Computed values

In solute at the Σ7(321)[1̄11] STGB of fcc Cu, lowest-energy site, one solute atom per 0.96 nm² by r²SCAN => shortest In-Cu distance from the solute 2.60 Å, Bader charge of the In solute 0.49 e, Voronoi volume of the In solute 14.6 Å³